Formula	Symmetry	System	Theory	Result
Cd4ZnS5	No. 44	(100) facet, slab thickness = 8.1 Å	SG4	ionization potential 5.86 eV
Ba2YMoO6	No. 225	(110) facet, slab thickness = 11.8 Å	HSE06	calculated band gap 0.00 eV